Computed values

SnHgRb2Se4 (I-42m) by hybrid DFT (HSE06) -> computed minimum vertical gap between the valence and conduction bands 2.44 eV
perovskite GaYO3, gap: HSE06, wavelength: 589, thickness: 500 by r²SCAN with independent particles and HSE06's gap, where absorption reaches 1 per μm -> E(α = 1 μm⁻¹) 5.87 eV
BeGeP2 (I-42d) by an optimally tuned hybrid with spin-orbit coupling -> computed VBM–CBM gap 1.64 eV
9R-barium metagermanate by DFT (r2SCAN) -> shear elastic modulus 75 GPa, E 189 GPa
In2Si2O7 (indium pyrosilicate) (P21/c) by DFT (r2SCAN) -> ε_∞ (r2SCAN) 3.25
Ca3CdSn3 (C2/m) by DFT (r2SCAN) -> shear elastic modulus 22 GPa, E 57 GPa
CuLi2Sb (F-43m) by r²SCAN+rVV10 -> ΔH_f -0.47 eV per atom
BeCoZr (Cmcm) by DFT (r2SCAN) -> magnetic moment per atom 0.00 μB per atom
SnBeAg2Se4 (I-4), temperature: 300 by Boltzmann equation in the hybrid HSE06 -> average lattice thermal conductivity at 300 K from the Boltzmann transport equation (HSE06) 1.30 W m-1 K-1, HSE06 Boltzmann-transport lattice thermal conductivity κ_l along the poorest-conducting direction at 300 K 1.22 W m-1 K-1, κ_L anisotropy (max/min) at 300 K from the HSE06 phonon BTE 1.10, HSE06-BTE average phonon linewidth normalized by frequency at 300 K 3.83 %, proportion of lattice thermal conductivity due to interband phonon tunnelling at 300 K (Boltzmann transport, HSE06) 7.50 %
Pd6Ag2S (Fm-3m) by linear response in r²SCAN -> electron-phonon coupling parameter λ_el-ph 0.30
forsterite (Mg2SiO4) (Pnma) by a photodiode's simulation (drift-diffusion, with HSE06's gap and AMSET on r²SCAN's bands) (remark: for evenly absorbed light, since the calculation absorbs none) -> PD bandwidth 1.42 GHz, photodiode saturation current density 281.9 A/cm²
Pr2SbO2 (I4/mmm), wavelength: 555, thickness: 200 by DFT-PBEsol -> a* (+ red, − green) 0.00, CIE b* -18, chroma C* 18, solar absorptance of a flat surface 54 %, daylight transmittance at a film thickness of 200 nm 47 %, hyperbolic bandwidth 1.55 eV